According to a mean-field microkinetic model on optB88-vdW//rev-vdW-DF2 (worse than guessing on published processes), two-step (AB) thermal ALD of Mo on single-crystal Mo(111), A = MoOCl4, B = H2O (doses: 10 Pa for 2 s then 100 Pa for 10 s, with 5 s purges) (remark: this model missed its lab check; saturation is unsure, as dense layers rebuild the surface; no growth of Mo, with solid MoCl2 favoured; that may be false, as this functional puts deposition too far uphill) has a net growth per cycle (GPC) of Mo at 100 °C of 0.00 atoms/nm². At the spin-polarized r2SCAN+rVV10 on geometries relaxed without spin level, a shorted capacitor of polar (Pca21) Hf0.5Zr0.5O2 (001) between VO2-ended SrVO3(001) electrodes (8 cation planes thick, ordered alloy, cubic perovskite SrVO3 strained to fit the film, abrupt single-domain model, polarization counted from cubic fluorite) (remark: the same calculation in r2SCAN+rVV10 missed its lab check; the electrode is strained by up to 6.8%; an electrode reconstructed; sensitive to spin; includes any change in the interface's bonding) shows a ΔΦB for electrons (P away from electrode − P toward electrode) of -0.34 eV.